DD-r2SCAN run on monoclinic HfO2 (P21/c), Ca on Hf's site next to interstitial H, net spin 1 μB at charge -2 and 0 μB at charge -3, in a metastable form at charge -2 (remark: one charge is never the lowest (negative U); the pair isn't bound at some charges; the host also self-traps holes; such values missed their lab check) finished: vertical emission energy if radiative (hole capture at charge -3) = 1.72 eV, vertical photoionization energy (hole release from charge -2) = 5.78 eV
DD-r2SCAN run on cubic Y2O3, Si_Y center, Y site with O coordination number 6 and average bond distance 2.28 Å, supercell moment 1 μB for charge 0, 0 μB for charge -1, metastable atomic arrangement for charge 0 (remark: it has rearranged away from the named sites; one charge is never the lowest (negative U); such values missed their lab check) finished: vertical emission energy if radiative (electron capture at charge 0) = 0.69 eV, vertical photoionization energy (electron release from charge -1) = 3.73 eV
HISS run on zinc-blende ZnTe, Sb_Zn center, M_tot = 0 μ_B at q = +1, M_tot = 1 μ_B at q = 0 (remark: such values missed their lab check) finished: vertical emission energy if radiative (electron capture at charge +1) = 0.35 eV, vertical photoionization energy (electron release from charge 0) = 1.87 eV, vertical emission energy if radiative (hole capture at charge 0) = 0.76 eV, vertical photoionization energy (hole release from charge +1) = 2.28 eV
DD-r2SCAN run on rutile TiO2 (P42/mnm), Mo_Ti center, total magnetic moment 2 μB for q = 0 and 3 μB for q = -1, metastable configuration at q = 0 (remark: depends on the cell's size; such values missed their lab check) finished: vertical emission energy if radiative (electron capture at charge 0) = 0.09 eV, vertical photoionization energy (electron release from charge -1) = 1.46 eV
HSE run on 4H-SiC, V_C-F_C pair, kk configuration on C sites, total magnetic moment 1 μ_B for q = +2 and 0 μ_B for q = +1, metastable configuration for q = +1 (remark: such energies were too low in their lab check) finished: vertical emission energy if radiative (electron capture at charge +2) = 1.29 eV, vertical photoionization energy (electron release from charge +1) = 2.27 eV, vertical emission energy if radiative (hole capture at charge +1) = 0.87 eV, vertical photoionization energy (hole release from charge +2) = 1.85 eV
HISS run on beta-Si3N4, V_N-Al_Si pair, N site with Si coordination number 3 and average bond distance 1.73 Å, supercell moment 0 μB for charge 0, 1 μB for charge -1 (remark: such values missed their lab check) finished: vertical emission energy if radiative (electron capture at charge 0) = 1.23 eV, vertical photoionization energy (electron release from charge -1) = 3.65 eV, vertical emission energy if radiative (hole capture at charge -1) = 2.98 eV, vertical photoionization energy (hole release from charge 0) = 5.40 eV
DD-r2SCAN run on Si2N2O (Cmc21), C_N center, M_tot = 0 μ_B at q = +1, M_tot = 1 μ_B at q = 0 (remark: such values missed their lab check) finished: vertical emission energy if radiative (electron capture at charge +1) = 6.44 eV, vertical photoionization energy (hole release from charge +1) = 1.60 eV
r²SCAN run on alpha-Al2O3 (R-3c), V_O-Ge_Al pair, total magnetic moment 0 μB for q = +3 and 1 μB for q = +2, metastable configuration at q = +3 (remark: one charge is never the lowest (negative U); the pair isn't bound at some charges; such energies were too low in their lab check) finished: vertical emission energy if radiative (electron capture at charge +3) = 4.08 eV, vertical photoionization energy (hole release from charge +3) = 3.07 eV
DD-r2SCAN run on alpha-quartz SiO2, P_Si-P_Si pair, total magnetic moment 1 μB for q = -1 and 0 μB for q = -2, metastable configuration at q = -1 (remark: one charge is never the lowest (negative U); such values missed their lab check) finished: vertical emission energy if radiative (electron capture at charge -1) = 1.10 eV, vertical photoionization energy (electron release from charge -2) = 5.07 eV, vertical emission energy if radiative (hole capture at charge -2) = 5.51 eV, vertical photoionization energy (hole release from charge -1) = 9.48 eV
r²SCAN run on wurtzite ZnO (P63mc), F on O's site next to a vacancy of Zn, net spin 1 μB at charge 0 and 0 μB at charge -1 (remark: such energies were too low in their lab check) finished: vertical emission energy if radiative (electron capture at charge 0) = 0.72 eV, vertical photoionization energy (electron release from charge -1) = 1.25 eV, vertical photoionization energy (hole release from charge 0) = 0.54 eV
DD-r2SCAN run on zinc-blende GaAs (F-43m), As on Ga's site next to interstitial H, net spin 1 μB at charge 0 and 0 μB at charge -1 (remark: one charge is never the lowest (negative U); such values missed their lab check) finished: vertical emission energy if radiative (electron capture at charge 0) = 0.17 eV, vertical photoionization energy (electron release from charge -1) = 0.38 eV, vertical emission energy if radiative (hole capture at charge -1) = 0.97 eV, vertical photoionization energy (hole release from charge 0) = 1.18 eV
HSE run on periclase (MgO), Fe_Mg center, M_tot = 4 μ_B at q = +2, M_tot = 5 μ_B at q = +1 (remark: such energies were too low in their lab check) finished: vertical emission energy if radiative (electron capture at charge +2) = 4.82 eV, vertical photoionization energy (hole release from charge +2) = 1.72 eV
r²SCAN run on ordered Hf0.5Zr0.5O2 (Pc), H_i-Mg_Hf pair, total magnetic moment 1 μB for q = 0 and 0 μB for q = -1, metastable configuration at q = -1 (remark: one charge is never the lowest (negative U); such energies were too low in their lab check) finished: vertical emission energy if radiative (electron capture at charge 0) = 2.99 eV